Simulation summary

A15 Mo3Pt (Pm-3n), W substituting for Mo, 1 in 24 | rev-vdW-DF2 (remark: doubtful: it includes the strain energy of another functional's geometry) | substitution energy 0.13 eV
Ag1 Br2 Cl2 Cs2 Li1 (No. 25) | HSE06 | formation energy -1.61 eV per atom
ordered InP0.625As0.375 (No. 156), S incorporated on the P sublattice (SP) (site 5 of 5), substitution level 1/15 | r2SCAN (remark: doubtful) | substitution energy 0.02 eV
B4P2AsSb (R3m), neutral As vacancy, 72-atom cell | PBEsol (remark: doubtful: the moment doesn't fit the electron count, so bands are partly filled on this k-mesh) | calculated gap between filled and empty levels 0.000 eV
Nb2 Si2 V1 (No. 127) | PET-OMat-S (machine-learned potential) | elastic constant C44 135.4 GPa | Poisson's ratio (Hill average) 0.254 | longitudinal speed of sound in a polycrystal 7.230 km/s | transverse speed of sound in a polycrystal 4.150 km/s | elastic Debye temperature 554.0 K
Pt1 V3 Zr2 (No. 194), (10-10)-oriented surface, 4.4 Å slab | WC (remark: doubtful: it includes the strain energy of another functional's geometry) | surface energy 2.59 J/m²
Re1 Se1 Te1 (No. 2) | rev-vdW-DF2 | mean electron effective mass 1.67 electron masses
Mo1 W2 (No. 63) | PBEsol | volume 15.6 Å³ per atom
Au1 Ba2 Ge3 In4 (No. 115) | HSE06 | formation energy -0.39 eV per atom
BaSrMgS2I2 (I4mm) | PBEsol | longitudinal speed of sound in a polycrystal 3.709 km/s | transverse speed of sound in a polycrystal 2.058 km/s | elastic Debye temperature 220.5 K
Cu1 Hf1 Ir1 Sc1 (No. 216), (110)-oriented surface, 9.1 Å slab | PBEsol | work function 3.86 eV
Cd1 Sb2 (No. 98), Te incorporated on the Sb sublattice (TeSb), substitution level 1/16 | HSE06 | calculated widest gap near the Fermi level 0.221 eV | calculated gap between filled and empty levels 0.000 eV
LaBiTe (Pnma), (100) surface, 4.0 Å film | MS1 (remark: doubtful) | work function 3.99 eV
Al2 Fe3 Ge1 (No. 194), (10-10)-oriented surface, 4.2 Å slab | PBEsol | surface energy 2.26 J/m²
Ba2 Mo1 O4 (No. 139), neutral missing Mo atom (VMo), 35-atom host supercell | PBEsol | density of states within about 0.4 eV of the Fermi level 0.314 states/eV per atom
Hf2Zr3Se4Te6 (Cm) | vdW-DF3-opt2 | density of states within about 0.4 eV of the Fermi level 0.272 states/eV per atom